Calculated properties

| formula | space group | system | method | remark | result |
|---|---|---|---|---|---|
| amorphous InZnO_x (In/Zn = 1/5) | - | In atom (bonded to 5 O; 2.84 Å from the defect) at an O vacancy holding one H (charge +1; as H on metal; the missing O was bonded to 2 In and 2 Zn; nearest metals Zn at 2.0 Å, In at 2.2 Å, Zn at 2.3 Å, In at 2.4 Å and In at 2.8 Å) | LAK on r²SCAN geometries | such values missed their lab check, which had only other elements; a learned potential made the glass | quadrupole coupling C_Q of ¹¹⁵In 296 MHz |
| GaP:Cd (F-43m, N_Cd = 3.9×10²⁰ cm⁻³, 1.56% of Ga sites) | - | periodic array of neutral dopants, at the undoped r2SCAN lattice, no spin-orbit coupling | LAK on r²SCAN geometries | the same calculation in HSE06 missed its lab check | optical effective mass (undoped host with as many holes in rigid bands) 0.473 m_e; unscreened plasma energy (undoped host with as many holes in rigid bands) 1.06 eV |
| the reaction Ni(CH2CHCH2)(Cp)* → Ni(CH2CHCH)(Cp)* + H* on Si-terminated NiSi2(111) precovered with 7.8 Cl per nm² | - | 1.15 nm² cell | RPBE//rev-vdW-DF2 | the surface itself rearranges; the layer rearranges into a higher form than its reference, and a lower one may exist; it binds differently on the clean surface | energy of the transition state less that on the clean surface, both relative to the gas 2.33 eV |
| single F atom on a freestanding 1H-WSe2 monolayer with one Se vacancy in the top surface | - | at the transition state for passing through | rev-vdW-DF2 on r²SCAN+rVV10 geometries | bonds of the sheet break open | net spin moment 1 μB |
| vitreous GeS2 | - | reaction S-S + CH3OH → S-OCH3 + H-S of one molecule with one S-S bond, at one 2.05 Å bond picked as typical, with the attacked S bonded to 1 S and 1 Ge, and the leaving S to 1 S and 1 Ge at an angle of 93° to the bond | r²SCAN+rVV10 | barely checked against measurements; a learned potential made the glass; probably about 0.2 eV too low, to judge by coupled cluster on molecules; the highest of 2 saddles | transition-state energy (relative to the free gas and the empty glass) 2.14 eV; activation barrier (from the molecule's lowest state beside the bond) 2.48 eV |
| one H atom on free-standing graphene with a Stone-Thrower-Wales defect | - | - | r²SCAN+rVV10 | not checked against measurements; roughly relaxed, and needn't be a minimum or a saddle | energy relative to the free atom (held at the neck of the widest channel) 1.36 eV |
| wurtzite AlN | P6_3mc | Zr-S pair (Zr(Al)–S(N)), charge 0, spin 1, about C3v symmetry, nucleus: Zr with 4 N at 2.12 to 2.46 Å and 1 S at 2.43 Å, part of the defect and with the most spin | DD-PBE0 on HSE06 geometries | not checked against measurements | quadrupole coupling eQVzz/h of ⁹¹Zr -8.05 MHz |
| Al vacancy near the interface of pseudomorphic Al0.5Ga0.5N on GaN(0001) | - | 1.6 Å into the Al0.5Ga0.5N from interface 1, the Ga face, (0001), of GaN against Al0.5Ga0.5N, at a site bonded to 4 N, Fermi level at the VBM of GaN, against fcc Al | DFT-HSE06 | one site in one model; a broken-symmetry spin state; a hybrid's energy for a metal is a doubtful reference; not checked against measurements | formation energy (charge +1) 8.95 eV |
| aqueous-phase hydrolysis of the Si-Ge linkage by H3O⁺ in the Si(GeH3)2(OH)-GeH3 cluster representing SiGe | - | 3 further explicit waters, etchant at 1 mol/L, direct path with no adduct | ωB97M-V/SMD//B3LYP-D4 | this method missed its lab check; the change with temperature is unreliable; probably too high, as the hydronium must stay beside the bond; ωB97M-V's barriers for Ge and SiGe are far above those from measured etch rates | Gibbs energy barrier at 80 °C (largest rise from the reactants or any minimum reached first) 151.3 kJ/mol; log10 of the Eyring rate per bond in s⁻¹ (80 °C, 1 mol/L of etchant) -9.5; Gibbs energy barrier at 160 °C (largest rise from the reactants or any minimum reached first) 169.2 kJ/mol; log10 of the Eyring rate per bond in s⁻¹ (160 °C, 1 mol/L of etchant) -7.5 |
| cubic BN | F-43m | P interstitial migration, path: the lowest for long-range travel, charge +1 | DFT-HSE06 | not checked against measurements | migration barrier 4.04 eV |
| (0001) LaF3 | - | reaction La(dmae)* + F* + Hdmae(g) → La(dmae)2* + HF(g) (dmae = 2-dimethylaminoethoxide) at a top La atom (originally bonded to 9 F), 1.33 nm² cell | rev-vdW-DF2//r²SCAN+rVV10 | not checked against measurements; a state may be metastable; crowded by its periodic images | reaction energy of the ligand's uptake 0.04 eV |
| β-Ga2O3 | C2/m | N-Cl pair (N(O)–Cl(O)), charge +1, spin 1/2, on the O site with 3 Ga at a mean 1.91 Å and the O site with 3 Ga at a mean 1.87 Å, about C1 symmetry, nucleus: Ga with 1 N at 1.93 Å, 4 O at 1.93 to 2.12 Å and 1 Cl at 2.41 Å, 1.93 Å from the atom with the most spin | r²SCAN on HSE06 geometries | - | quadrupole coupling eQVzz/h of ⁶⁹Ga -29.7 MHz; net spin on the atom (in its Voronoi cell) -0.006 electrons |